{"formula": "La3Rh7As4", "sg": "C2/m", "xc": "r2SCAN meta-GGA", "reflectance (450 nm) [%]": 46, "reflectance (550 nm) [%]": 49, "reflectance (633 nm) [%]": 53, "reflectance (650 nm) [%]": 53}
{"formula": "C20H20N6O8Zn", "sg": "P-1", "xc": "r2SCAN+SOC", "r2SCAN gap with the coupling [eV]": 2.85}
{"formula": "KSrFeF6", "sg": "P312", "xc": "r2SCAN+U shifted to the HSE06 gap", "refractive index at long wavelengths": 1.45, "electronic permittivity": 2.09, "refractive index at 589 nm": 1.46, "birefringence at long wavelengths": 0.011, "birefringence at 589 nm": 0.011, "Abbe number": 57}
{"formula": "Rh6IrPt", "sg": "P4/mmm", "xc": "r2SCAN meta-GGA", "absorption of a small sphere in water (400 to 700 nm) [μm²/μm³]": 6.6, "absorption of a small sphere in water (700 to 1350 nm) [μm²/μm³]": 1.5}